| Crystal | Symmetry | Case | Theory | Remark | Result |
|---|---|---|---|---|---|
| SnGe₂ | P3m1, trigonal | neutral germanium-on-tin antisite (Ge_{Sn}) (site 2 of 2), supercell of 24 atoms | DFT (PBEsol) | - | N(E) within ~0.4 eV of EF 0.091 states/eV per atom |
| WTiMoS₆ | P3m1, trigonal | - | GFN1-xTB (tight binding) | doubtful: it relaxed to a cell whose proportions differ from the given one's by over 8% | N(E) within ~0.4 eV of EF 0.378 states/eV per atom; shear modulus (VRH average) 25.51 GPa; modulus of elasticity (Hill average) 66.61 GPa; C11 163.9 GPa; C12 46.70 GPa; C13 15.33 GPa |
| SrSi₂ | R3̄m, rhombohedral | neutral vacant silicon site (Va_{Si}), supercell of 36 atoms | DFT (PBEsol) | - | N(E) within ~0.4 eV of EF 0.318 states/eV per atom |
| VSnS₄ | - | nanosheet | DFT-LDA | doubtful: the average over energy may be far from the value at the Fermi level itself, and can even change the other way | N(E) within ~0.4 eV of EF 0.532 states/eV per atom |
| rock-salt ZnSe | - | - | DFT (r2SCAN) | doubtful | N(E) within ~0.4 eV of EF 0.161 states/eV per atom |
| TaSiC₂ | P3m1, trigonal | arsenic dopant on a carbon site (As_{C}) (next to 3 Si and 1 Ta), 12.5% As doping | DFT (PBEsol) | - | N(E) within ~0.4 eV of EF 0.297 states/eV per atom |
| face-centered cubic Ru | - | - | DFT (PBE) | - | N(E) within ~0.4 eV of EF 1.053 states/eV per atom |
| Sn4As3P | Pm-3m | Sb substituting for Sn (next to 6 As), 1 in 16 | r2SCAN+D3(BJ)-ATM | - | N(E) within ~0.4 eV of EF 0.318 states/eV per atom |
| TiPdGe | P31m | - | DFT (PBEsol) | - | N(E) within ~0.4 eV of EF 0.661 states/eV per atom |
| WB | C2/c, monoclinic | - | r2SCAN+rVV10 | - | N(E) within ~0.4 eV of EF 0.287 states/eV per atom |
| Ba₃TaTi₂O₉ | P4/mmm, tetragonal | neutral vacant oxygen site (Va_{O}) (site 4 of 4), supercell of 30 atoms | DFT (PBE) | - | N(E) within ~0.4 eV of EF 0.329 states/eV per atom |
| BeCo₂Si | Fm3̄m, cubic | - | DFT (PBE) | doubtful | N(E) within ~0.4 eV of EF 0.400 states/eV per atom |
| TaMoCo₆ | P4/mmm, tetragonal | titanium dopant on a tantalum site (Ti_{Ta}), substitution level 1/4 | DFT (PBEsol) | - | N(E) within ~0.4 eV of EF 0.957 states/eV per atom |
| MnFeP₂ | Pmn2₁, orthorhombic | - | DFT (PBEsol) | - | N(E) within ~0.4 eV of EF 0.688 states/eV per atom; spin polarization near EF -31.03 %; largest on-site spin moment 0.720 μB |
| CuPt-type Ga₂AsSb | - | neutral lithium interstitial defect (Liᵢ), supercell of 52 atoms | DFT (PBE) | doubtful | N(E) within ~0.4 eV of EF 0.077 states/eV per atom |
| ZnSn₃Te₄ | Pm3̄m, cubic | - | LDA (VWN) | doubtful | N(E) within ~0.4 eV of EF 0.204 states/eV per atom |
| Ti3IrSi4 | Pm | - | DFT (PBEsol) | - | N(E) within ~0.4 eV of EF 0.572 states/eV per atom |
| Mg | Fm-3m | Au substituting for Mg, 1 in 27 | DFT (PBEsol) | - | N(E) within ~0.4 eV of EF 0.467 states/eV per atom |
| SbNbS₄ | P3m1, trigonal | - | DFT-LDA | - | N(E) within ~0.4 eV of EF 0.529 states/eV per atom |
| TiTaSi₄ | F222, orthorhombic | neutral vacant titanium site (Va_{Ti}), supercell of 36 atoms | DFT (r2SCAN) | - | N(E) within ~0.4 eV of EF 0.291 states/eV per atom |
| NbMo₂Al | Ama2, orthorhombic | titanium dopant on a niobium site (Ti_{Nb}), 25% Ti doping | DFT (r2SCAN) | - | N(E) within ~0.4 eV of EF 0.673 states/eV per atom |
| RuCuAl₄ | I422, tetragonal | cadmium dopant on an aluminum site (Cd_{Al}), 25% Cd doping | rev-vdW-DF2 | doubtful: the cells may differ in a second way, such as a distortion that only some of them made, so their differences needn't come from the stated change | N(E) within ~0.4 eV of EF 0.425 states/eV per atom |
| HfMoN₂ | P6̄m2, hexagonal | vanadium dopant on a molybdenum site, 11.1% V doping | DFT (PBE) | - | N(E) within ~0.4 eV of EF 0.546 states/eV per atom |
| Ni₂TaCo₆Al₃ | Pmm2, orthorhombic | - | DFT (PBEsol) | - | N(E) within ~0.4 eV of EF 0.822 states/eV per atom; spin polarization near EF -25.65 %; largest on-site spin moment 1.405 μB |